[MACE-MPA-0 (machine-learned potential)] Sn2PbSi (I-42d), -1% uniaxial strain along [110]: wavenumber of the lowest-lying optical phonon at the Brillouin zone centre (negative if imaginary) = 22.82 cm⁻¹
[r²SCAN] NbV₃Ni₈ (No. 71): near-Fermi-level density of states (DOS, window half-width ≈ 0.4 eV) = 0.648 states/eV per atom
[HSE06] ordered In₀.₇₅Ga₀.₂₅Se (No. 63): crystal density = 5.251 g/cm³, ⟨dNN⟩ = 2.624 Å, lattice parameter a = 12.07 Å, lattice parameter b = 6.573 Å, unit-cell parameter c = 11.64 Å, average distance from the Se site to its 2 nearest neighbors = 2.520 Å
[PBEsol] ordered Hf₀.₅Ti₁.₅MoPt (No. 107) (remark: without LO-TO splitting): highest phonon wavenumber at q = 0 (without LO–TO splitting) = 299 cm⁻¹